amorphous SiO2 film surface with an areal OH density of 4.1/nm², full inhibitor layer of trimethoxy(propyl)silane (bound by Si(nPr)(OMe)3 + H* → SiC5H13O2* + CH4O), 1.45 nm² cell, 2.8 molecules per nm² by optB88-vdW//r2SCAN+rVV10 (remark: r2SCAN+rVV10 missed its lab check on layers' densities and losses; one patch of a glass that a learned potential made; the slab has a lower form; this layer may not form) -> mean energy of reaction per molecule -0.88 eV, reaction energy for returning the most weakly bound molecule to the layer -0.98 eV
one K atom on free-standing monolayer 1H-WSe2 with two neighbouring empty Se columns, at the transition state for passing through by r2SCAN+rVV10 -> ΔE_def(sheet) 0.99 eV
cubic W (Pm-3n, No. 223), bound vacancy–fluorine pair, the lowest of the inequivalent W sites, F next to 3 W by RPBE on rescaled r2SCAN geometries (remark: not checked against measurements) -> binding energy of interstitial fluorine to the vacancy excluding ZPE (positive for attraction) 3.35 eV, energy released when the vacancy captures an interstitial F atom (positive if exothermic, with r²SCAN zero-point correction) 3.36 eV
w-AlN:Y with Y at 16.7% of cation sites, stress-free, one quasi-random Al40Y8N48 cell by r2SCAN+rVV10 (remark: this method missed its lab check) -> basal-plane high-frequency permittivity ε∞,11, 3 ∥ c 4.72, extraordinary component of the high-frequency dielectric tensor, E ∥ c 4.85